First-principles data

Formula  Symmetry  Case  Theory  Remark  Result
orthorhombic MgNi₅  Cmmm, No. 65  (100) face, film 10.7 angstroms in thickness  WC  -  density of states within about 0.2 eV of the Fermi level 1.438 states/eV per atom; spin polarisation near the Fermi level -69.05 %; largest spin moment on one atom 0.641 μB
monoclinic BaRhPdBi₂  P2₁/m, No. 11  -  hybrid DFT (HSE06)  -  density of states within about 0.2 eV of the Fermi level 0.495 states/eV per atom
tetragonal LuPb₂  I4/mmm, No. 139  -  MS-B86bl  -  density of states within about 0.2 eV of the Fermi level 0.857 states/eV per atom; mean Fermi velocity 6.557 10⁵ m/s
cubic HoCu₂In  Fm-3m, No. 225  -  DFT (PBEsol)  -  density of states within about 0.2 eV of the Fermi level 2.158 states/eV per atom; mean Fermi velocity 1.350 10⁵ m/s; spin polarisation near the Fermi level -78.97 %; largest spin moment on one atom 3.641 μB
Au2Sn  I4/mmm  -  TASK  -  density of states within about 0.2 eV of the Fermi level 0.265 states/eV per atom; mean Fermi velocity 11.74 10⁵ m/s
tetragonal PtAg₃  I4/mmm, No. 139  (100) face, film 4.0 angstroms in thickness  DFT (PBEsol)  -  density of states within about 0.2 eV of the Fermi level 0.437 states/eV per atom
trigonal La₃Pd₆Zn₂Al  P-3m1, No. 164  (10-10) face, film 4.9 angstroms in thickness  DFT (PBEsol)  -  density of states within about 0.2 eV of the Fermi level 0.486 states/eV per atom
rhombohedral Pt₃Ni  R-3m, No. 166  (11-20) face, film 8.2 angstroms in thickness  HSE03  -  density of states within about 0.2 eV of the Fermi level 0.482 states/eV per atom; spin polarisation near the Fermi level -34.26 %; largest spin moment on one atom 1.432 μB
rhombohedral MoPd₂  R-3m, No. 166  (0001) face, film 13.5 angstroms in thickness  hybrid DFT (HSE06)  -  density of states within about 0.2 eV of the Fermi level 0.829 states/eV per atom
tetragonal SrZrPd₂  P4/mmm, No. 123  (110) face, film 7.2 angstroms in thickness  mBEEF  doubtful  density of states within about 0.2 eV of the Fermi level 0.673 states/eV per atom
hexagonal Ca₂RhZn₃  P6₃/mmc, No. 194  (10-10) face, film 13.8 angstroms in thickness  DFT (r2SCAN)  -  density of states within about 0.2 eV of the Fermi level 0.537 states/eV per atom
rhombohedral SrAl  R-3m, No. 166  -  DFT (r2SCAN)  -  density of states within about 0.2 eV of the Fermi level 0.504 states/eV per atom; mean Fermi velocity 3.389 10⁵ m/s
cubic BaNiSn  P2₁3, No. 198  (001) face, film 13.7 angstroms in thickness  DFT (PBEsol)  doubtful: this method may have relaxed the cell to another structure than the given one  density of states within about 0.2 eV of the Fermi level 0.568 states/eV per atom
hexagonal HfAuAl  P6₃/mmc, No. 194  (11-20) face, film 4.4 angstroms in thickness  DFT (PBEsol)  -  density of states within about 0.2 eV of the Fermi level 0.888 states/eV per atom
rhombohedral Ta₅Ni₈  R-3m, No. 166  (10-11) face, film 8.1 angstroms in thickness  optB88-vdW  -  density of states within about 0.2 eV of the Fermi level 1.077 states/eV per atom
L12 Cu₃Zn  -  -  DFT (r2SCAN)  -  density of states within about 0.2 eV of the Fermi level 0.275 states/eV per atom; mean Fermi velocity 11.23 10⁵ m/s
VRuCoGa  P4mm  -  DFT (r2SCAN)  -  density of states within about 0.2 eV of the Fermi level 0.522 states/eV per atom; mean Fermi velocity 2.031 10⁵ m/s; spin polarisation near the Fermi level 83.19 %; largest spin moment on one atom 1.049 μB
Pd6AuZn2  Fmmm  (010) surface, 10.9 Å film  vdW-DF3-opt1  -  density of states within about 0.2 eV of the Fermi level 0.628 states/eV per atom
hexagonal TaNiGa  P-62m, No. 189  (10-10) face, film 10.9 angstroms in thickness  hybrid DFT (HSE06)  -  density of states within about 0.2 eV of the Fermi level 0.609 states/eV per atom
TaNb2Mo5  I4/mmm  (100) surface, 6.7 Å film  hybrid DFT (HSE06)  -  density of states within about 0.2 eV of the Fermi level 0.891 states/eV per atom
tetragonal CaAl₄  I4/mmm, No. 139  (100) face, film 4.3 angstroms in thickness  DFT (PBEsol)  doubtful  density of states within about 0.2 eV of the Fermi level 0.588 states/eV per atom
RuIrCuAl  P4mm  (110) surface, 4.0 Å film  DFT (PBEsol)  -  density of states within about 0.2 eV of the Fermi level 1.252 states/eV per atom
tetragonal TaAu₂Cu  P4/mmm, No. 123  (110) face, film 6.2 angstroms in thickness  DFT (r2SCAN)  -  density of states within about 0.2 eV of the Fermi level 0.539 states/eV per atom
trigonal PtNi₂Cu₃  P3m1, No. 156  (11-20) face, film 3.9 angstroms in thickness  hybrid DFT (HSE06)  -  density of states within about 0.2 eV of the Fermi level 0.265 states/eV per atom; spin polarisation near the Fermi level 7.79 %; largest spin moment on one atom 1.027 μB